First-principles data

Crystal & Theory & Distance between the newly bonded Sc and H atoms in the first product [Å] & Sc–H Mayer bond order in the first product (new bond) & Hirshfeld atomic charge of scandium in product 1 [e] & Al–Br internuclear separation for the new bond in the second-listed product [Å] & MBO of the newly formed Al–Br bond in product 2 & net charge on Al in the second product from Hirshfeld population analysis [e] \\
\hline
vapor-phase ligand metathesis of ScH2Br with AlH3 giving ScH3 and AlH2Br & ωB97X-D3(BJ) & 1.82 & 0.96 & 0.73 & 2.25 & 1.18 & 0.49 \\